Within r2SCAN+U shifted to the HSE06 gap, Mg$_2$Ni(SeO$_3$)$_2$Cl$_2$ in C2/m, No. 12 is found to have a direct absorption onset at α = 1 μm⁻¹ of 4.52 eV, a theoretical absorption onset energy minus bandgap of 0.14 eV, a direct absorption onset at α = 10 μm⁻¹ of 5.08 eV, a direct absorption coefficient at 589 nm of 0.00 per μm and a η$_{max}$ of an ideal 0.5 μm thick solar cell (direct transitions only) of 0.0 %.